Calculated properties

Crystal & Space group & Case & Method & Remark & E$_{surf}$ [J/m2] & expt. \\
\hline
(001)-oriented rock-salt silver chloride surface & - & 13.6 Å thick & GGA-PBE & doubtful: it includes the strain energy of another functional's geometry & 0.1 & - \\
(11$\bar{2}$0)-oriented rhombohedral Ba$_2$S$_6$ScTa surface & R$\bar{3}$, No. 148 & 10.6 Å thick & WC & doubtful: it includes the strain energy of another functional's geometry & 0.6 & - \\
Pt2GeSi & Pmma & (100) surface, 7.5 Å film & GGA-PBE & - & 0.6 & - \\
reidite (zirconium silicate) & I4$_1$/a, No. 88 & (001) surface, 5.3 Å thick & SevenNet-0 (machine-learned potential) & - & 0.8 & - \\
(100)-oriented tetragonal AlInSe$_4$Tl$_2$ surface & I$\bar{4}$2m, No. 121 & 8.0 Å thick & GGA-PBEsol & - & 0.2 & - \\
hexagonal ZrN (zirconium nitride) & P6$_3$/mmc, No. 194 & (10$\bar{1}$0) surface, 5.5 Å thick & r²SCAN & doubtful: it includes the strain energy of another functional's geometry & 1.6 & - \\
(11$\bar{2}$0)-oriented h-magnesium oxide surface & P6$_3$/mmc, No. 194 & 7.0 Å thick & GGA-PBEsol & - & 1.2 & MgO (Fm-3m): mean surface energy = 0.957 J/m² (surface free energy, from surface enthalpy and entropy, powder heat capacity calorimetry) \\
(100)-oriented tetragonal Ge$_2$Ni$_2$Sr surface & I4/mmm, No. 139 & 6.3 Å thick & GGA-PBEsol & doubtful: it includes the strain energy of another functional's geometry & 1.2 & - \\
monoclinic NaHS (sodium hydrosulfide) & P2$_1$/m, No. 11 & (110) surface, 8.7 Å thick & r2SCAN+D4 & doubtful: it includes the strain energy of another functional's geometry & 0.2 & - \\
(001)-oriented FeSi-type ruthenium monosilicide surface & P2$_1$3, No. 198 & 7.0 Å thick & GGA-PBE & doubtful: it includes the strain energy of another functional's geometry & 2.1 & - \\
hexagonal HfN (hafnium nitride) & P6$_3$/mmc, No. 194 & (10$\bar{1}$0) surface, 13.6 Å thick & r²SCAN & doubtful: it includes the strain energy of another functional's geometry & 2.2 & - \\
(111)-oriented L12 Ag$_3$In surface & - & 12.2 Å thick & GGA-PBE & - & 0.6 & - \\